We ran r²SCAN on trigonal Y3P2S [P-3m1, No. 164] and found that its unscreened plasma energy of the conduction electrons is 4.14 eV, its lowest principal unscreened plasma frequency is 3.48 eV, its lowest bulk plasmon energy is 1.49 eV, its width of the transparent window on the high-energy side of the plasmon is 0.43 eV, its total solar absorptance of an opaque surface is 57 % and its VLT (10 nm film) is 65 %.
We ran r²SCAN on tetragonal La2CoAgC [P4/mmm, No. 123] and found that its relative change in magnetic moment per unit volumetric strain, (dM/M)/(dV/V) is 2.98 and its bulk modulus of elasticity is 83.0 GPa.
We ran r²SCAN+rVV10 on triclinic C13H10F2N2O3 [P-1, No. 2] and found that its shortest C–C bond length is 1.38 Å.
We ran r²SCAN on monoclinic Y2RhSn2 [C2/m, No. 12] and found that its real part of the dielectric function at 633 nm is 3.8 and its ε_2 at 633 nm is 16.